First-principles data

crystal; theory; remark; result
Pnnm InS(010) on F-43m CdTe(110); r2SCAN+rVV10; -; "W_sep 0.502 J/m^2; shortest distance across the interface 2.54 angstrom; interface dipole Δ 1.10 eV"
orthorhombic MgTi₂O₅ (001)/cubic BaSnO₃ (110) interface; r2SCAN+rVV10; -; "W_sep 1.49 J/m^2; shortest distance across the interface 1.89 angstrom; interface dipole Δ 0.555 eV"
tetragonal Y₂BiO₂ (001)/cubic TaN (100) interface; r2SCAN+rVV10; -; "W_sep 1.59 J/m^2; shortest distance across the interface 2.96 angstrom; V_CPD 1.85 eV"
tetragonal Na₄OI₂ (001)/trigonal Si₃N₄ (101̄0) interface; r2SCAN+rVV10; -; "W_sep 0.695 J/m^2; shortest distance across the interface 2.26 angstrom; interface dipole Δ -0.637 eV"
hexagonal NbSe₂ (0001)/hexagonal Be (0001) interface; r2SCAN+rVV10; -; "W_sep 0.430 J/m^2; shortest distance across the interface 2.39 angstrom; V_CPD 0.330 eV"
cubic NbIr₃ (111)/hexagonal WSe₂ (0001) interface; r2SCAN+rVV10; this method failed a lab check: work of separation; W_sep 1.31 J/m^2
cubic Pt (110)/monoclinic Ti₈Se₃ (001) interface; r2SCAN+rVV10; -; "W_sep 4.78 J/m^2; shortest distance across the interface 2.36 angstrom; V_CPD 1.70 eV"
cubic Rh (110)/monoclinic Ta₆S (101̄) interface; r2SCAN+rVV10; -; "W_sep 5.46 J/m^2; shortest distance across the interface 2.25 angstrom; V_CPD 0.719 eV"